We ran learned potential, on a structure that it relaxed and DFT didn't on the (010) surface of WMo3N4 (Cmc21) (slab: large) and found that its machine-learning force field (MLFF) adsorption energy ΔE<sub>ads</sub> of H at a geometry relaxed only with the MLFF is -0.85 eV, its machine-learning force field (MLFF) adsorption energy ΔE<sub>ads</sub> of N at a geometry relaxed only with the MLFF is -0.52 eV and its adsorption energy of H relative to that of N from a machine-learned potential, on a structure relaxed with that potential rather than DFT is -0.33 eV.
When InSe (P-3m1, trigonal) is calculated with HSE06 with spin-orbit coupling, the theoretical electronic band gap is 1.12 eV. When InSe (hexagonal) is measured, the band gap is 1.32 eV (30 K).
When Ir<sub>4</sub>LaCsGe<sub>2</sub>Si<sub>2</sub> (P4/mmm, tetragonal) is calculated with DFT-r2SCAN, the mass density is 9.62 g cm⁻³, the cohesive energy of the solid is 5.77 eV per atom and the density of states at the Fermi level is 0.366 per eV per atom.
When Li<sub>2</sub>B<sub>5</sub>C<sub>2</sub>N<sub>3</sub> (C222<sub>1</sub>, orthorhombic) is calculated with DFT-r2SCAN, the formation energy is -0.85 eV per atom.